DFT results

ferroelectric orthorhombic HfO$_{2}$, complex of a fluorine atom occupying an oxygen lattice site and a fluorine atom occupying an oxygen lattice site (F$_{O}$–F$_{O}$), charge -1, spin 1/2, on the O site with 3 Hf at a mean 2.10 Å and the O site with 4 Hf at a mean 2.18 Å, about C1 symmetry, nucleus: Hf with 6 O at 2.13 to 2.23 Å and 1 F at 2.30 Å, 3.31 Å from the atom with the most spin by PBEsol on HSE06 geometries (remark: hardly checked against measurements for such a metal; this charge is never the stable one; the electron may be partly the host's own; the orbital term is left out, and may be large; the isotropic part lacks core polarization) → isotropic hyperfine coupling constant of ¹⁷⁷Hf -13.9 MHz, ¹⁷⁷Hf dipolar HFC A$_{dip}$ (A∥ = A$_{iso}$ + 2A_dip) 2.75 MHz